r2SCAN+rVV10 run on Cs3Np3ZrS8 (space group R-3m) finished: in-plane (ab) electron effective mass = 0.30 m₀, electron effective mass along [001] = 0.99 m₀
r2SCAN+rVV10 run on rhombohedral thallium(III) iodate (space group R-3) finished: in-plane (ab) electron effective mass = 1.2 m₀, electron effective mass along [001] = 2.6 m₀
DFT-r2SCAN run on triclinic aluminum oxide (space group P1) finished: electron effective mass at 15° from the a axis = 0.45 m₀, conduction-band effective mass 13° off the ac-plane normal = 0.46 m₀, effective mass of electrons at an angle of 9° to the normal of the ab plane = 0.51 m₀
DFT-r2SCAN run on monoclinic CsPrSiO4 (space group P21/m) finished: electron effective mass along the b axis = 0.53 m₀, electron m* at 17° relative to the c axis = 0.63 m₀, effective electron mass at 17° to the a* axis = 0.79 m₀
r2SCAN+U run on trigonal BaMnIrO6 (space group P312) finished: in-plane (ab) electron effective mass = 4.4 m₀
r2SCAN+rVV10 run on monoclinic C22H16O2 (space group Pc) finished: electron effective mass along the b axis = 6.3 m₀, electron effective mass along [001] = 8.5 m₀
r2SCAN+rVV10 run on monoclinic RbAg2Br2Cl (space group P21/m) finished: electron m* at 8° relative to the c axis = 0.42 m₀, effective electron mass at 8° to the a* axis = 0.50 m₀, electron effective mass along the b axis = 0.52 m₀
r2SCAN+rVV10 run on monoclinic BaSrTiSe4 (space group P21/m) finished: electron effective mass along the b axis = 0.95 m₀, electron m* at 2° relative to the c axis = 1.3 m₀, effective electron mass at 2° to the a* axis = 11 m₀
r2SCAN+rVV10 run on rhombohedral PaNI (space group R-3m) finished: in-plane (ab) electron effective mass = 3.7 m₀, electron effective mass along [001] = 22 m₀
DFT-r2SCAN run on monoclinic Na6Sn2S7 (space group C2/c) finished: electron effective mass at 15° from the a axis = 0.37 m₀, electron effective mass along the b axis = 0.39 m₀, effective mass of electrons at an angle of 15° to the normal of the ab plane = 0.45 m₀
DFT-r2SCAN run on orthorhombic LiSrTa2O6(OH) (space group Ama2) finished: effective electron mass in the a direction = 0.30 m₀, electron effective mass along the b axis = 0.32 m₀
r2SCAN+rVV10 run on KPdHCl6 (space group P-1) finished: electron effective mass m_e* at 11° to [10−1] = 1.9 m₀, electron effective mass m_e* at 17° to [111] = 3.9 m₀, electron effective mass m_e* at 12° to [1−11] = 34 m₀
r2SCAN+rVV10 run on triclinic C30H30N8O6 (space group P-1) finished: electron effective mass at 9° from the a axis = 5.0 m₀, electron effective mass along the b axis = 9.4 m₀
r2SCAN+rVV10 run on triclinic CuAsBrCl6 (space group P1) finished: effective mass of electrons in the [110] direction = 3.4 m₀, electron effective mass m_e* at 17° to [1−11] = 25 m₀
r2SCAN+U run on triclinic MnInCr2O6 (space group P1) finished: electron effective mass m_e* at 2° to [01−1] = 2.4 m₀, electron effective mass at 6° from the a axis = 19 m₀, electron effective mass m_e* at 8° to [1−1−1] = 31 m₀
r2SCAN+rVV10 run on monoclinic K2DyBiSe4 (space group P2/m) finished: electron effective mass along the b axis = 0.20 m₀, electron effective mass at 6° from the a axis = 0.42 m₀, effective mass of electrons at an angle of 6° to the normal of the ab plane = 1.8 m₀